First-principles data

Formula & Space group & Case & Method & Remark & Result \\
\hline
the gas-phase reaction InCl2(NiPr2) → InHCl2 + iPrN=CMe2 & - & - & transition-state theory on r²SCAN-D4//PBE0-D3(BJ) & not checked against measurements & log10 of the high-pressure-limit rate constant in s⁻¹ at 200 °C -1.2; log10 of the high-pressure-limit rate constant in s⁻¹ at 300 °C 1.3; log10 of the high-pressure-limit rate constant in s⁻¹ at 400 °C 3.1 \\
surface decomposition of CH$_3$NC(CH$_3$)NCH$_2$* to CH$_3$NC(CH$_3$)NCH* + H* on the Al termination of RuAl(100) & - & - & harmonic transition-state theory on r²SCAN+rVV10//rev-vdW-DF2 & the same calculation in rev-vdW-DF2 missed its lab check on barriers & log10(k$_f$/s⁻¹) at 200 °C -1.7; log10(k$_f$/s⁻¹) at 300 °C 1.0; log10(k$_f$/s⁻¹) at 400 °C 2.9; lg(k$_{rev}$/s⁻¹) at 300 °C, site-normalised, unit coverages 8.3; log10 of the reactive uptake coefficient per gas-surface collision at T = 300 °C 0.0 \\
reaction of HF with Si(NH$_2$)$_2$(SiH$_3$)(NHSiH$_3$) in water to give SiH$_3$(NH$_2$) and SiF(NH$_2$)$_2$(SiH$_3$) & - & pure water as a continuum only, non-dissociated solutes at 1 mol/L & ωB97M-V/C-PCM//B3LYP-D4 & checked against only a few measurements & change in Gibbs energy on reaction at 25 °C -83.4 kJ/mol \\
gaseous ZnEt(NHtBu)⁺ & - & doublet, cation of: (tert-butylamido)(ethyl)zinc & ωB97X-D3(BJ) & - & zero-point energy E$_{ZP}$ 5.515 eV \\
β-Ga2O3 & C2/m & C on O's site, on the O site with 4 Ga neighbours at a mean 2.01 Å, net spin 1 μB at charge -1 and 0 μB at charge -2, in a metastable form at charge -1 & hybrid DFT (HSE06) & the host also self-traps holes; from an extrapolated curve; such barriers missed their lab check, and real ones can be far lower & classical hole-capture energy barrier from the crossing of the configuration-coordinate curves, initial charge -2 1.61 eV \\
tetragonal ordered Ge$_{0.25}$Si$_{0.75}$ & P-4m2 & Pb replacing Si ($\mathrm{Pb_{Si}}$), ordered alloy, Wyckoff 2g, site coordination 2 Si + 2 Ge, d$_{avg}$ = 2.38 Å & r²SCAN with HSE06 band edges & this method missed its lab check & only thermodynamically stable charge state 0.00 e \\
dissociation of adsorbed PF$_2$ into adsorbed PF and F on the Al/Co-terminated CoAl(110) surface & - & - & RPBE//rev-vdW-DF2 & not checked against measurements & reaction energy at infinite separation of the adsorbed species 0.17 eV \\
hydroxylated monoclinic ZrO$_2$ (-111) surface with a bridging OH density of 4.5 nm⁻² & - & reaction O-H* + Ru(EtCp)2 → O-Ru(EtCp)* + EtCpH (Ru(EtCp)2 = bis(ethylcyclopentadienyl)ruthenium) at a full inhibitor layer of bis(dimethylamino)dimethylsilane (bound by SiMe2(NMe2)2 + H* → SiC4H12N* + C2H7N; 2.3 per nm²), less one molecule per cell,, supercell area of 1.33 nm² & rev-vdW-DF2//r²SCAN+rVV10 & not checked against measurements & transition-state energy relative to the separated reactants 1.65 eV; activation energy E$_a$ referenced to the adsorbed state 2.65 eV; ΔE$_{TS}$, inhibited minus uninhibited surface, each at its best site 0.77 eV; reaction energy from the separated reactants to the adsorbed products 0.77 eV; ΔE$_{rxn}$ (separated reactants → separated products) 0.88 eV \\